According to AM05, a vanadium-for-Si substitution (site 2 of 3) in orthorhombic barium disilicide [Pnma, no. 62] (1 in 16) has a total spin magnetic moment of the cell of 3 μB and a highest spin magnetic moment among all atomic sites of 2.285 μB.